Simulation summary

According to r2SCAN, an Os/BP (110) stack has an interface energy of 2.53 J/m².
At the r2SCAN level, NiGe on ZnTe(001) shows an interface energy of 1.17 J/m².
According to r2SCAN, TiAl on Ge(111) has an interface energy of 0.26 J/m².
At the r2SCAN level, Hf2Si on SiGe(110) shows an interface energy of 1.09 J/m².